Simulation summary

When α-Ta2C (P-3m1) is calculated with DFT-PBEsol, the B0 is 272 GPa.
We ran PET-OMAD-S (machine-learned potential) on ZrWAlC (zirconium tungsten aluminum carbide) (P-6m2) and found that its B0 is 161 GPa.
When tetragonal rutile SnO2 (started as Pnnm) is calculated with PET-OMAD-S (machine-learned potential), the B0 is 182 GPa. Experimentally, it has a bulk modulus of 205 GPa.
When Ta2WCN2 (P3m1) is calculated with DFT-r2SCAN, the B0 is 368 GPa.